compound & symmetry & method & result \\
\hline
InW3Te3 & No. 176 & r2SCAN+rVV10 & distance between nearest tungsten atoms 2.65 angstrom; first-neighbor distance r(W–Te) 2.86 angstrom; first-neighbor distance r(In–Te) 3.53 angstrom \\
Ti3VO8 & C222 & r2SCAN+U & net spin moment 0.08 μB/atom \\
SrPt3Ge2 & No. 194 & r²SCAN & average atomic basin volume of strontium from Bader analysis 18.8 Å³; average atomic basin volume of platinum from Bader analysis 21.3 Å³; average atomic basin volume of germanium from Bader analysis 16.7 Å³ \\
Y5SbS5 & No. 12 & r2SCAN+rVV10 & CIE 1976 lightness 45; CIE a* -9; CIELAB b* -14; C* (CIELAB color) 17 \\
Y2MgZn7 & P-4m2 & r²SCAN & mean Bader charge on yttrium atoms 1.68 e; mean Bader charge on magnesium atoms 1.47 e; mean Bader charge on zinc atoms -0.69 e \\
Nb2Pd9Cu & No. 123 & r²SCAN & wavelength at the reflectance minimum 450 nm; reflectivity at the dip wavelength 61 % \\
Y6InP2S3 & No. 12 & r²SCAN & centre of gravity of the occupied P 3p states with respect to the Fermi energy -3.22 eV; electron occupation of the 3p subshell per sulfur atom 4.7; centre of gravity of the occupied S 3p states with respect to the Fermi energy -5.00 eV \\
Y5Ir2Sb & No. 140 & r²SCAN & wavelength at the reflectance minimum 420 nm; reflectivity at the dip wavelength 42 % \\
CaCl2·6H2O & No. 150 & r2SCAN+rVV10 & linear pressure coefficient of Eg 107 meV/GPa; calculated ∂Eg/∂(ln V) -2.93 eV; calculated rate of change of the minimum vertical gap with the natural logarithm of volume -2.93 eV; bulk modulus −V(∂P/∂V) 27.3 GPa \\
Mg3InSn2 & No. 15 & r²SCAN & imaginary part of the interband dielectric function at 3 eV 12; imaginary part of the interband dielectric function at 5 eV 2.3 \\
La2Ag5Zn5 & No. 47 & r²SCAN & Drude plasma energy ħΩ_p 4.34 eV; rms electron group velocity at EF 5.25 ×10⁵ m/s; ρλ 14.7 ×10⁻¹⁶ Ω m²; ωp,min 3.35 eV; largest principal plasma frequency 5.78 eV; resistivity scaling figure of merit ρλ for the best axis 8.77 ×10⁻¹⁶ Ω m² \\
Na2Rh3O6 & C2/m & r²SCAN & first-neighbor distance r(Rh–O) 2.03 angstrom; first-neighbor distance r(Na–O) 2.39 angstrom \\